First-principles data

crystal & symmetry & method & result \\
\hline
La3AlO6 & R-3, No. 148 & G0W0 with spin-orbit coupling & calculated band gap 6.12 eV \\
YPt3Si & P4mm, No. 99 & revTPSS & net moment 0.00 μB/atom \\
Cd4Te3Se & Pmm2, No. 25 & HSEsol & energy of formation -0.58 eV/atom \\
Ba3Ta4O12 & Im-3m & DFT-r2SCAN & bulk modulus 204 GPa \\